{"compound": "hydroxylated α-cristobalite SiO2(101) (single silanols, 4.9 OH/nm²)", "system": "reaction O-H* + GaCl3 → O-GaCl2* + HCl (first ligand exchange), lateral cell size 1.63 nm²", "method": "transition-state theory on HSE06-D3(BJ)//r²SCAN+rVV10 with a CCSD(T) cluster correction", "remark": "r2SCAN+rVV10 missed its lab check on barriers", "log10 of the reaction rate per free site (s⁻¹) from the gas phase at 1 Torr and 300 °C": 4.4, "log10 of the reaction rate per free site (s⁻¹) from the gas phase at 1 Torr and 400 °C": 3.8, "log10 of the first-order rate constant in s⁻¹ for barrier crossing from the adsorbed state at 100 °C": 1.5, "log10 of the first-order rate constant in s⁻¹ for barrier crossing from the adsorbed state at 200 °C": 3.7, "log10 of the first-order rate constant in s⁻¹ for barrier crossing from the adsorbed state at 300 °C": 5.2, "log10 of the first-order rate constant in s⁻¹ for barrier crossing from the adsorbed state at 400 °C": 6.3}
{"compound": "HfZrO4", "space_group": "Pc, No. 7", "system": "point defect W(Hf), polar orthorhombic phase, Hf and Zr in alternate (001) planes, charge +1, spin 1/2, about C1 symmetry, nucleus: O with 1 W at 2.00 Å, 2 Zr at 2.16 to 2.27 Å and 1 Hf at 2.37 Å, 2.0 Å from the atom with the most spin", "method": "r²SCAN on HSE06 geometries", "CQ(¹⁷O) [MHz]": -2.70, "spin-up minus spin-down electron count in the atom's Voronoi cell [electrons]": 0.025}
{"compound": "In-Ga-Zn oxide (amorphous, 4:2:3 metal atomic ratio)", "system": "O atom (bonded to 2 In and 1 Ga; 3.98 Å from the defect) at an O vacancy (charge 0; the missing O was bonded to 2 In and 2 Zn; nearest metals Zn at 1.8 Å, In at 1.9 Å, Zn at 2.1 Å, In at 2.4 Å and Ga at 3.4 Å)", "method": "r2SCAN", "remark": "such values missed their lab check; a learned potential made the glass", "C_Q(¹⁷O) [MHz]": 4.89, "ηQ": 0.34}
{"compound": "the gas-phase protolysis SnCl4 + H2O2 → Sn(OOH)Cl3 + HCl", "method": "PBE0-D3(BJ)//ωB97X-D3(BJ)", "ΔHr(T = 298 K) [kJ/mol]": 61.7}